First-principles data

According to PBEsol+DMFT, cubic PtRhGe (F4̄3m) has a largest lasting moment of a d shell in the paramagnet of 0.049 μB and a largest instantaneous moment of a d shell of 1.175 μB.
According to DFT (PBEsol), the (11-20) surface of ZrNi2Sn (P63/mmc) (10.6 Å film) has a work function of 4.47 eV.